At the ωB97M-V/SMD//B3LYP-D4 with no outer waters level, [Cu(CH2N5)2]⁻(aq) (linear, singlet, ligand bound by 2 ring N; ligand, in any protonation state: 5-aminotetrazolate) shows a Wiberg bond order from Cu to the ligand's ring N of 0.29.
At the r²SCAN level, an O atom (bonded to 3 Ga; 3.52 Å from the defect) at interstitial H (charge -1; as a hydroxyl; nearest metals Ga at 2.3 Å, In at 2.5 Å, In at 2.7 Å, In at 2.9 Å and Zn at 3.2 Å) in amorphous In-Ga-Zn oxide (In:Ga:Zn = 2:2:1) (remark: not checked against measurements; a learned potential made the glass; metals trap two of the electrons, and in HSE06 such forms are almost never as stable as charge +1; without the cell's charged background, about 0.2 eV higher per unit of positive charge; with the core hole its sign may differ) shows an initial-state O 1s binding-energy shift (relative to its element's mean in the defect-free film) of 0.45 eV and an initial-state O 1s binding-energy shift (relative to the same atom without the defect) of 0.02 eV.
According to harmonic transition-state theory on optB88-vdW//rev-vdW-DF2, the reaction Mo(EtCp)2* → Mo(cyclo[C(CH2CH2)CHCHCHCH])(EtCp)* + H* on Mo(110) (remark: the same calculation in rev-vdW-DF2 missed its lab check on barriers) has a log10 of the forward rate constant in s⁻¹ (200 °C) of 5.4, a log10 of the forward rate constant in s⁻¹ (300 °C) of 6.7, a log10 of the forward rate constant in s⁻¹ (400 °C) of 7.5 and a log10 of the backward rate constant in s⁻¹ (300 °C, per site at unit coverages) of 3.9.
According to transition-state theory on ωB97M-V//r2SCAN+rVV10, the reaction O-H* + WF6 → O-WF5* + HF on amorphous Al2O3 with 7.2 OH per nm² (1.11 nm² cell, gas at 10 Pa) (remark: r2SCAN+rVV10 missed its lab check on sticking probabilities; a higher saddle may lie on the way; includes a surface proton's move; one patch of a glass that a learned potential made; other bonds change too; the slab has a lower form) has a log10 of the net rate per site in s⁻¹, ignoring competing reactions (150 °C) of -1.8, a log10 of the net rate per site in s⁻¹, ignoring competing reactions (250 °C) of 1.3, a log10 of the net rate per site in s⁻¹, ignoring competing reactions (350 °C) of 3.2 and a log10 of the net rate per site in s⁻¹, ignoring competing reactions (450 °C) of 3.3.